tetragonal SRO in No. 140 / rev-vdW-DF2 / net spin moment: 0.4 μ_B/atom [experiment: SrRuO3 (orthorhombic perovskite, Pnma): saturation moment per atom 0.28 μB]
ZrHfO4 in P-4m2 / PBEsol / calculated smallest direct gap: 4.277 eV
Fe2SbCl, atomically thin sheet / PBEsol (remark: doubtful) / WF: 4.9 eV
TaNiH in No. 38 / PBEsol / calculated band gap: 0.0 eV
LiNa2CuSe2 in No. 187, -1% biaxial strain parallel to (0001) / SevenNet-l3i5 (machine-learned potential) / frequency of the lowest Γ-point optical mode (negative values denote imaginary frequencies): 54.05 1/cm
CuNiS2 in No. 187 / PBE / net spin moment: 0.0 μ_B/atom
CaF2-type platinum dialuminide / PET-OMat-S (machine-learned potential) / VRH shear modulus G: 20.02 GPa / VRH-averaged elastic modulus E: 57.17 GPa / single-crystal elastic constant C11: 151.0 GPa / single-crystal elastic constant C12: 122.7 GPa / single-crystal elastic constant C44: 25.26 GPa / Poisson's ratio (Voigt–Reuss–Hill average): 0.428
LiYZn6P5 in No. 107, at 1 gigapascals / LDA / average volume per atom: 16 Å3/atom
Ru5Pt3 in No. 187, +0.8% biaxial strain parallel to (0001) / r2SCAN / average volume per atom: 14 Å3/atom
ordered ZnS0.5Se0.5 in No. 156 / Stillinger-Weber (force field) / VRH shear modulus G: 34.32 GPa / VRH-averaged elastic modulus E: 90.57 GPa / single-crystal elastic constant C11: 122.3 GPa / single-crystal elastic constant C12: 61.29 GPa / single-crystal elastic constant C13: 59.56 GPa / single-crystal elastic constant C33: 150.2 GPa
BaCrSb2 in No. 139, uniaxially strained by -1.2% along [100] / PBE / N(E) within ~0.2 eV of EF: 0.733 states/eV per atom / maximum site-projected spin moment: 3.268 μ_B / E(ε) − E(0): 0.447 meV per atom / axial stress under uniaxial loading (tensile positive): -0.474 GPa
B1 magnesium sulfide, uniaxially strained by -1.5% along [001] / SevenNet-l3i5 (machine-learned potential) / E(ε) − E(0): 1.282 meV per atom / axial stress under uniaxial loading (tensile positive): -1.563 GPa
ZrCl4 in P2/c, +2.4% uniaxial strain along [100] / PBE+D3(BJ) / E(ε) − E(0): 0.394 meV per atom / axial stress under uniaxial loading (tensile positive): 0.266 GPa
ordered In0.5Ga0.5AlSe3 in No. 146 / PET-OMat-S (machine-learned potential) / average volume per atom: 23 Å3/atom
GaBAs2 in No. 160, +1% biaxial strain parallel to (10-10) / PBEsol (remark: doubtful: the gap is so narrow that the bands may be crossed or inverted) / calculated band gap: 0.1 eV
Ta5NbN6 in No. 146 / PBEsol / lattice parameter a: 5.421 Å / unit-cell parameter c: 18.13 Å / mass density: 11.68 g/cc / ⟨dNN⟩: 1.970 Å / shortest N–X distance (X in the first shell): 1.967 Å / longest N–neighbour distance in the first coordination sphere: 2.117 Å
copper(I) oxide in No. 166 / HSE06 / calculated smallest direct gap: 2.655 eV [experiment: Cu2O (Pn-3m): band gap 2.1 eV (direct)]
Ca2SO in No. 123 / vdW-DF-C09 / single-crystal elastic constant C13: 26.29 GPa / single-crystal elastic constant C33: 166.3 GPa / single-crystal elastic constant C44: 44.66 GPa / Poisson's ratio (Voigt–Reuss–Hill average): 0.203 / longitudinal sound velocity vl (polycrystalline): 7.145 km/s / isotropic aggregate VS: 4.362 km/s
LiAgCuTe2 in No. 12 / PBE / ΔEf: 0.0 eV per atom
vanadium disulfide, atomically thin sheet, lattice parameters set to TaS2 values / PBE / maximum site-projected spin moment: 0.947 μ_B
Mg3O2Se in No. 164 / SevenNet-0 (machine-learned potential) / single-crystal elastic constant C44: 61.86 GPa / Poisson's ratio (Voigt–Reuss–Hill average): 0.294 / longitudinal sound velocity vl (polycrystalline): 6.809 km/s / isotropic aggregate VS: 3.676 km/s / Debye temperature derived from elastic moduli: 519.1 K
LuAP in No. 194 / HSE06@PBE / calculated band gap: 5.5 eV
CdZn2S2Se in P3m1, on the lattice of MgZn2S2Se / PBEsol / static relative permittivity: 9
LiScN2I2 in No. 14 / PBE / average volume per atom: 29 Å3/atom